Calculated properties

Au7Li in I4/mmm | r²SCAN | volume per atom 17.0 Å³ per atom
RhCo2Ni in Pmm2, under biaxial strain of -0.75% in the (001) plane | MACE-MPA-0 (machine-learned potential) | volume per atom 11.8 Å³ per atom